According to hybrid DFT (HSE06), Tl2VF4 (I4/mmm, #139) (biaxially strained by +2.4% in the (001) plane) has a net moment of 0.4 μB/atom.
At the HISS level, Cu8Co (I4/mmm, #139) shows a net moment of 0.2 μB/atom.
At the r²SCAN+rVV10 level, TiCrCN (R3m, #160) (at 7.5 gigapascals) shows a net moment of 0.6 μB/atom.
According to r²SCAN+rVV10, Co4Ti3Ni (Im-3m) has a net moment of 0.4 μB/atom.
According to WC, TiFeNiAl (F-43m) (+3% biaxial strain in the (001) plane) has a net moment of 0.1 μB/atom.
According to DFT-PBEsol, NiPtSi (F-43m, #216) (at the lattice parameters of PtPdSi) (remark: doubtful) has a net moment of 0.0 μB/atom.
According to SCAN+rVV10, BiGd2O2 (I4/mmm, #139) (biaxially strained by +2% in the (001) plane) has a net moment of 2.8 μB/atom.
According to HLE17, VSi4C5 (P3m1, #156) has a net moment of 0.1 μB/atom.